Q: What does r2SCAN give for the (100) surface of CaCuGe2 [Cmcm]?
A: The work function φ is 3.7 eV.

Q: What does r2SCAN give for the (110) surface of YThN2 [P4/mmm]?
A: The work function φ is 1.8 eV.

Q: What does r2SCAN give for the (101) surface plane of GaAuCa [#62]?
A: The work function φ is 3.0 eV.

Q: What does r2SCAN give for the (011) surface plane of AlLa$_3$Ge [#69]?
A: The work function φ is 2.3 eV.